Calculated properties

* ordered SrIrGe₀.₅Si₀.₅ [P4mm]: vdW-DF2 calculated bandgap 0.00 eV
* Bi₂PdZr₆ [P6̄2m]: r2SCAN average DOS within approximately ±0.2 eV of the Fermi level 0.643 states/eV per atom